First-principles data

freestanding (011)-oriented ZrO2 thin film 8 cation layers thick, cut from the ferroelectric orthorhombic Pca2_1 phase, polar axis [001], adsorbed species: OH⁻ (positive face) and H⁺ (negative face), 2 each per 38 Å² / one-shot HSE06 on r2SCAN+rVV10 orbitals and geometries (remark: not checked against measurements; includes the effect of the field from its faces' net charge; rough, as the bare film leaves this phase) / energy change from the bare film (per pair of charges put on the faces, taking up H2O, negative if favorable): -0.409 eV
clean (101) surface of anatase TiO2, reaction Ti(acac)2* + Hacac(g) → Ti(acac)3* + H* (on O) at a top Ti atom (originally bonded to 5 O), periodic surface cell, 1.55 nm² in area / ωB97M-V//r2SCAN+rVV10 (remark: not checked against measurements; a state may be metastable; crowded by its periodic images) / reaction energy of the ligand's uptake: -0.72 eV
HfZrO4 (Cmmm), interstitial As, in the growth that favours it most, with chemical potentials relative to the elements of 0 eV for As / r2SCAN with HSE06 band edges (remark: a lower state may be missing; the guest may have taken a host atom's site; not checked against measurements) / formation energy with Fermi level at valence band top (charge +3): -4.51 eV / formation energy with Fermi level in mid gap: 3.44 eV
organosilicate glass (SiCOH) with one methyl group to three Si (modelled as Si30C10O55H30), reaction Si-O + H2 → Si-H + H-O of one molecule with one Si-O bond, at one 1.61 Å bond picked as typical, with the attacked Si bonded to 4 O, and the leaving O to 2 Si at an angle of 132° to the bond / rev-vdW-DF2 on r2SCAN+rVV10 geometries (remark: the same calculation in r2SCAN+rVV10 missed its lab check on reaction energies; the glass is a bond-switching model) / reaction energy (from the free gas and the empty glass, negative if favourable): 1.42 eV